[HISS] hafnon (HfSiO4), substitutional Fe on the Hf site, net spin 7 μB at charge +1 and 6 μB at charge 0, in a metastable form at charge 0: mass-weighted structural difference ΔQ = (Σ mi ΔR_i²)^½ between charge states +1 and 0 = 3.44 amu^½ Å, largest atomic displacement between the +1 and 0 charge states = 0.28 Å
[HISS] diamond cubic Si [Fd-3m], substitutional In neighboring substitutional Pt, net spin 1 μB at charge 0 and 0 μB at charge -1: mass-weighted structural difference ΔQ = (Σ mi ΔR_i²)^½ between charge states 0 and -1 = 3.02 amu^½ Å, largest atomic displacement between the 0 and -1 charge states = 0.16 Å
[HISS] 4H-SiC [P63mc], substitutional S on the C site neighboring the C self-interstitial, on the quasi-cubic site of C, net spin 1 μB at charge +3 and 0 μB at charge +2, in a metastable form at charge +2 (remark: the pair isn't bound at some charges): mass-weighted structural difference ΔQ = (Σ mi ΔR_i²)^½ between charge states +3 and +2 = 2.04 amu^½ Å, largest atomic displacement between the +3 and +2 charge states = 0.44 Å
[HSE06 hybrid DFT] alpha-Al2O3 [R-3c], substitutional Ni on the Al site, net spin 2 μB at charge -1 and 1 μB at charge -2: mass-weighted structural difference ΔQ = (Σ mi ΔR_i²)^½ between charge states -1 and -2 = 2.44 amu^½ Å, largest atomic displacement between the -1 and -2 charge states = 0.26 Å
[r2SCAN meta-GGA] monoclinic HfO2, substitutional Ba on the Hf site neighboring the H interstitial, net spin 1 μB at charge -2 and 0 μB at charge -3 (remark: one charge is never the lowest (negative U)): mass-weighted structural difference ΔQ = (Σ mi ΔR_i²)^½ between charge states -2 and -3 = 3.91 amu^½ Å, largest atomic displacement between the -2 and -3 charge states = 0.33 Å
[HISS] wurtzite AlN, substitutional W on the Al site, net spin 2 μB at charge +1 and 3 μB at charge 0 (remark: the spin is unsure): mass-weighted structural difference ΔQ = (Σ mi ΔR_i²)^½ between charge states +1 and 0 = 4.07 amu^½ Å, largest atomic displacement between the +1 and 0 charge states = 0.28 Å
[DD-r2SCAN] InGaZnO4 [P2/m], substitutional Al on the Zn site neighboring a Zn vacancy, with its cations ordered, net spin 1 μB at charge 0 and 0 μB at charge -1 (remark: one charge is never the lowest (negative U)): mass-weighted structural difference ΔQ = (Σ mi ΔR_i²)^½ between charge states 0 and -1 = 3.91 amu^½ Å, largest atomic displacement between the 0 and -1 charge states = 0.26 Å
[HISS] Si2N2O [Cmc21], substitutional F on the O site, net spin 0 μB at charge +1 and 1 μB at charge 0 (remark: one charge is never the lowest (negative U)): mass-weighted structural difference ΔQ = (Σ mi ΔR_i²)^½ between charge states +1 and 0 = 5.58 amu^½ Å, largest atomic displacement between the +1 and 0 charge states = 0.97 Å
[r2SCAN meta-GGA] quartz (SiO2) [P3221], substitutional Mg on the Si site neighboring substitutional P on the Si site, net spin 1 μB at charge 0 and 0 μB at charge -1: mass-weighted structural difference ΔQ = (Σ mi ΔR_i²)^½ between charge states 0 and -1 = 1.92 amu^½ Å, largest atomic displacement between the 0 and -1 charge states = 0.14 Å